Calculated properties

Task: estimate the PBEsol on HSE06 geometries result for a B–Be defect pair (B_Ga–Be_i) in wurtzite GaN (space group P63mc, #186) (charge +1, spin 1/2, about Cs symmetry, nucleus: Ga with 4 N at 1.94 to 2.04 Å, 3.29 Å from the atom with the most spin) (remark: this charge is never the stable one; the isotropic part lacks core polarization).
Answer: ⁶⁹Ga isotropic hyperfine coupling 376 MHz and anisotropic part (A∥ − a_iso)/2 of the ⁶⁹Ga hyperfine interaction 9.99 MHz